compound & system & functional & remark & result \\
\hline
elementary step PF$_2$* → PF* + F* at the Al/Rh-terminated (110) surface of RhAl & - & harmonic transition-state theory on optB88-vdW//rev-vdW-DF2 & the same calculation in rev-vdW-DF2 missed its lab check on barriers; the saddle has no imaginary mode on a rigid slab & 200 °C forward rate constant, log10(k/s⁻¹) 10.6; 300 °C forward rate constant, log10(k/s⁻¹) 11.0; 400 °C forward rate constant, log10(k/s⁻¹) 11.3; log10 of the reverse reaction rate per site in s⁻¹ at unit coverages and 300 °C 8.7 \\
MoOBr* → MoO* + Br* on Mo(321) & - & harmonic transition-state theory on RPBE//rev-vdW-DF2 & - & 200 °C forward rate constant, log10(k/s⁻¹) 12.0; 300 °C forward rate constant, log10(k/s⁻¹) 12.1; 400 °C forward rate constant, log10(k/s⁻¹) 12.1; log10 of the reverse reaction rate per site in s⁻¹ at unit coverages and 300 °C 8.0 \\
CH$_3$NH* → CH$_2$NH* + H* on Ru(0001) & - & harmonic transition-state theory on optB88-vdW//rev-vdW-DF2 & the same calculation in rev-vdW-DF2 missed its lab check on barriers & 200 °C forward rate constant, log10(k/s⁻¹) 7.6; 300 °C forward rate constant, log10(k/s⁻¹) 8.5; 400 °C forward rate constant, log10(k/s⁻¹) 9.2; log10 of the reverse reaction rate per site in s⁻¹ at unit coverages and 300 °C 6.5 \\
CH$_2$C(O)O* + O* → CHC(O)O* + OH* step on the (111) surface of Ir & - & harmonic transition-state theory on optB88-vdW//rev-vdW-DF2 & the same calculation in rev-vdW-DF2 missed its lab check on barriers & 200 °C forward rate constant per site at unit coverages, log10(k/s⁻¹) -2.4; 300 °C forward rate constant per site at unit coverages, log10(k/s⁻¹) 0.3; 400 °C forward rate constant per site at unit coverages, log10(k/s⁻¹) 2.3; log10 of the reverse reaction rate per site in s⁻¹ at unit coverages and 300 °C 3.0 \\
the reaction RhO(cod)* → RhO* + cod* on Rh(211) & cod: 1,5-cyclooctadiene & harmonic transition-state theory on rev-vdW-DF2 & this method missed its lab check on barriers & 200 °C forward rate constant, log10(k/s⁻¹) 6.5; 300 °C forward rate constant, log10(k/s⁻¹) 7.7; 400 °C forward rate constant, log10(k/s⁻¹) 8.5; log10 of the reverse reaction rate per site in s⁻¹ at unit coverages and 300 °C 4.2 \\
elementary step Al(N(CH$_3$)$_2$)3F* → Al(N(CH$_3$)$_2$)2F* + N(CH$_3$)$_2$* over the Al-terminated (110) surface of Al$_3$Ti & - & harmonic transition-state theory on rev-vdW-DF2 & this method missed its lab check on barriers & 200 °C forward rate constant, log10(k/s⁻¹) 8.9; 300 °C forward rate constant, log10(k/s⁻¹) 9.7; 400 °C forward rate constant, log10(k/s⁻¹) 10.2; log10 of the reverse reaction rate per site in s⁻¹ at unit coverages and 300 °C 1.0 \\
decomposition of surface-bound AlH(CH$_3$) to surface-bound AlH and CH$_3$ on aluminum-terminated RuAl(100) & - & harmonic transition-state theory on r²SCAN+rVV10//rev-vdW-DF2 & the same calculation in rev-vdW-DF2 missed its lab check on barriers & 200 °C forward rate constant, log10(k/s⁻¹) 4.7; 300 °C forward rate constant, log10(k/s⁻¹) 6.1; 400 °C forward rate constant, log10(k/s⁻¹) 7.1; log10 of the reverse reaction rate per site in s⁻¹ at unit coverages and 300 °C 9.4 \\
splitting of CH$_3$CH* into CH$_3$* + CH* on the mixed cobalt/silicon-terminated CoSi(100) surface & - & harmonic transition-state theory on r²SCAN+rVV10//rev-vdW-DF2 & the same calculation in rev-vdW-DF2 missed its lab check on barriers; the slab's lower magnetic state isn't used & 200 °C forward rate constant, log10(k/s⁻¹) 0.7; 300 °C forward rate constant, log10(k/s⁻¹) 2.9; 400 °C forward rate constant, log10(k/s⁻¹) 4.6; log10 of the reverse reaction rate per site in s⁻¹ at unit coverages and 300 °C 2.5 \\
cyclo[CH$_2$CH$_2$CH$_2$CH$_2$CH$_2$]* ⟶ cyclo[CH$_2$CH$_2$CH$_2$CH$_2$CH]* + H* on TaSi$_2$(10$\bar{1}$2) with Si termination & - & harmonic transition-state theory on RPBE//rev-vdW-DF2 & the barrier may be too low, as DFT didn't follow the whole path; the reactant is unbound in this method, so this means little & 200 °C forward rate constant, log10(k/s⁻¹) -3.3; 300 °C forward rate constant, log10(k/s⁻¹) -0.6; 400 °C forward rate constant, log10(k/s⁻¹) 1.2 \\
Cl transfer from Al(CH$_3$CH(CH$_2$)CH$_3$)3Cl* to the Al/Co-terminated CoAl(110) surface to give Al(CH$_3$CH(CH$_2$)CH$_3$)3* and Cl* & - & harmonic transition-state theory on optB88-vdW//rev-vdW-DF2 & the same calculation in rev-vdW-DF2 missed its lab check on barriers; the program warned about an electronic state; the barrier may be too low, as DFT didn't follow the whole path & 200 °C forward rate constant, log10(k/s⁻¹) 9.7; 300 °C forward rate constant, log10(k/s⁻¹) 10.2; 400 °C forward rate constant, log10(k/s⁻¹) 10.6; log10 of the reverse reaction rate per site in s⁻¹ at unit coverages and 300 °C 7.4 \\
reaction HI* → H* + I* on Al/Ni-terminated NiAl(110) precovered with 10.7 O per nm² & surface cell area 0.94 nm² & harmonic transition-state theory on optB88-vdW//rev-vdW-DF2 & the same calculation in rev-vdW-DF2 missed its lab check on clean surfaces' barriers; the surface itself rearranges; an adsorbed state may be short-lived; the saddle is mainly another motion than the bond's breaking & 200 °C forward rate constant, log10(k/s⁻¹) 11.7; 300 °C forward rate constant, log10(k/s⁻¹) 11.9; 400 °C forward rate constant, log10(k/s⁻¹) 12.1 \\
reaction Ti(N(CH3)2)2Cl2* + SiH3* → Ti(N(CH3)2)2Cl* + SiH3Cl* on Si-terminated C54-TiSi2(111) & - & harmonic transition-state theory on optB88-vdW//rev-vdW-DF2 & the same calculation in rev-vdW-DF2 missed its lab check on barriers & 200 °C forward rate constant per site at unit coverages, log10(k/s⁻¹) -0.1; 300 °C forward rate constant per site at unit coverages, log10(k/s⁻¹) 2.1; 400 °C forward rate constant per site at unit coverages, log10(k/s⁻¹) 3.6 \\